orthorhombic FeP3O9 (P212121, no. 19) by r²SCAN+U shifted to the HSE06 gap -> refractive index at 589 nm (along a) 1.71, refractive index at 589 nm (along b) 1.72, refractive index at 589 nm (along c) 1.71
monoclinic ZrTi2Ni3PdAs4 (Pm, no. 6) by r2SCAN meta-GGA -> electrons per atom (filled shells, Pd 4d) 9.2, band centre from the Fermi level (filled shells, Pd 4d) -3.84 eV, electrons per atom (filled shells, As 4s) 1.6, band centre from the Fermi level (filled shells, As 4s) -12.21 eV, electrons per atom (filled shells, As 4p) 3.8, band centre from the Fermi level (filled shells, As 4p) -4.36 eV
langasite-type La3Zn3SbSi2O14 by r2SCAN meta-GGA -> electrons per atom (filled shells, O 2p) 5.1, band centre from the valence band top (filled shells, O 2p) -2.43 eV
hexagonal BaYZn2Ge2 (P63/mmc, no. 194) by r2SCAN meta-GGA -> absorption of a small sphere in water (400 to 700 nm) 15 μm²/μm³, absorption of a small sphere in water (700 to 1350 nm) 3.0 μm²/μm³